Calculated properties

monoclinic K2ZnPbO4 in P2/m was studied in DFT (PBEsol) (remark: doubtful), where its static dielectric constant equals 15.7. Within r2SCAN meta-GGA, cubic CsK2P in Fm-3m (constrained to the RbK2P lattice) is found to have a static dielectric constant of 16.2. Within DFT (PBEsol), K3MoO3F3 in R3 is found to have a static dielectric constant of 7.0. SrSnWO6 in P312 was studied in r2SCAN meta-GGA, where its static dielectric constant equals 15.3. Within DFT (PBEsol), rhombohedral InGa2AlO6 in R-3 (+1.5% equibiaxial strain in (0001)) is found to have a static dielectric constant of 14.6. Within DFT (PBEsol), Rb2NaAsF6 in Fm-3m is found to have a static dielectric constant of 9.8. tetragonal BeZnCd2Se4 in P-42m was studied in DFT (PBEsol) (remark: doubtful), where its static dielectric constant equals 10.4. monoclinic Na3AlGa2O6 in C2/m was studied in DFT (PBEsol), where its static dielectric constant equals 10.1. Within r2SCAN meta-GGA, Li2InBS4 in I-4 is found to have a static dielectric constant of 8.0. Within r2SCAN+D3(BJ)-ATM, Ba2CuO2F in R-3m is found to have a static dielectric constant of 11.0. rhombohedral Ga2AlBP4 in R3m (-0.75% equibiaxial strain in (11-20)) was studied in DFT (PBEsol) (remark: doubtful), where its static dielectric constant equals 11.7. Within DFT (PBEsol), CsLaPbF6 in P3 is found to have a static dielectric constant of 19.7.